Calculated properties

With PBEsol, we obtain for Sc2CaCO2 (#139) an electron band mass of 0.26 m0.
With PBEsol, we obtain for Cd substituting for Al (next to 1 Al and 3 S) in a sheet of Al2SeS (12.5% Cd) (remark: doubtful: the moment doesn't fit the electron count, so bands are partly filled on this k-mesh) a net spin magnetisation per cell of 0.875 μ_B and a largest local magnetic moment (spin contribution) of 0.072 μ_B.